Simulation summary

tetragonal AlAsMn<sub>4</sub>V<sub>2</sub> (P4/mmm, #123) by DFT-r2SCAN -> shear modulus G 50 GPa, Young's modulus E 127 GPa